{"formula": "In2AlAs3", "sg": "C2221", "case": "Si on the As site (next to 2 Al and 2 In), 1 in 12", "xc": "HSE06", "theoretical maximum gap around the Fermi energy [eV]": 0.986, "theoretical occupied-unoccupied gap [eV]": 0.000}